Simulation summary

- O vacancy with 2 F atoms added near the interface between HfO₂ and Ge(001), 0.4 Å inside the amorphous HfO₂ layer from interface 1, the top (001) Ge face: TASK (remark: one site in one model; a metastable level in HSE06; includes a wider rearrangement of the stack; the same calculation in HSE06 missed its lab check) transition level above valence band of Ge (-1/-2) 0.63 eV
- near-interface Ge dangling bond with three O back-bonds at GeO₂/Ge(110), distance from interface 2 into the amorphous GeO₂: 2.0 Å: r²SCAN (remark: one site in one model; one charge is only metastable; the same calculation in HSE06 missed its lab check) transition level above valence band of Ge (+1/0) -0.31 eV, transition level above valence band of Ge (0/-1) 0.32 eV
- vacant Ge site near the boundary between Al₂O₃ and a Ge(001) substrate, 0.6 Å into the Ge from interface 1, the upper (001) face of Ge against Al2O3, at a site bonded to 2 Ge + 2 O: HISS (remark: one site in one model; a metastable level in HSE06; the defect moves or rebonds away from this site; its rebonding leaves an atom further out short of a bond; not converged with the cell's size; the same calculation in HSE06 missed its lab check) transition level above valence band of Ge (-3/-4) 0.60 eV